Calculated properties

According to DFT (PBEsol), Cs4InNbBr12 [R-3m] (uniaxially strained by +1.6% along [11-20], zero transverse strain) (remark: doubtful) has an electron effective mass m* of 2.67 m_e.

According to PBE+U, Mn2CrO4 [Cc] has a V/N of 11 Å³ per atom.

According to DFT (PBE), BaCaVO4 [I4mm] (-1.5% (100) biaxial strain) (remark: doubtful: the k-mesh, or the interpolation on it, may be too coarse) has an average DOS within approximately ±0.2 eV of the Fermi level of 0.361 states/eV per atom.

According to mBJ, MgCdZn2S4 [P3m1] (+1.5% biaxial strain in the (0001) plane, other dimensions held) has a computed Eg (direct) of 3.161 eV.

At the optB86b-vdW level, Ru2CuAl6 [C2/m] (P = 10 GPa) shows a computed band gap of 0.0 eV.

At the DFT (PBEsol) level, Ta3CN2 [C2/m] (under uniaxial strain of +1% in the [100] direction) shows a V/N of 11 Å³ per atom.

According to PBE0@PBE, ordered Ba0.5Sr0.5ZrO3 [Fm-3m] (lattice parameters set to BaCaZr2O6 values) has a computed band gap of 5.9 eV.

According to LAK, ordered AlAs0.5P0.5 [F-43m] (remark: doubtful: it includes the strain energy of another functional's geometry) has a ΔEf of -0.7 eV/atom.

According to SevenNet-l3i5 (machine-learned potential), Fe7Co [Im-3m] (-1% (001) biaxial strain) has a V/N of 12 Å³ per atom.

At the r2SCAN meta-GGA level, a nanosheet of H2ZnO2 (under an in-plane biaxial strain of +0.5%) shows an elastic strain energy of 0.273 meV atom⁻¹ and an average in-plane stress (tensile positive) of 0.490 N/m.

At the MS2 level, In3BP4 [P-43m] shows a ΔEf of -0.1 eV/atom.

At the DFT (PBE) level, Y8NiIn3 [P63mc] shows a largest local magnetic moment (spin contribution) of 0.000 Bohr magnetons.

At the MACE-MPA-0 (machine-learned potential) level, MnFeNi2 [P4mm] shows a ΔEf of 0.0 eV/atom.

According to PBE+U, KNiV2O7 [P2/c] has a ΔEf of -2.0 eV/atom.

According to DFT (PBE), CrGa4 [C2/m] (+2% biaxial strain in the (001) plane) has a magnetic moment per atom of 0.0 μ_B/atom.

According to MACE-MPA-0+D3(BJ) (machine-learned potential), ordered Ga1.5Al0.5O3 [Cm] has a V/N of 10 Å³ per atom.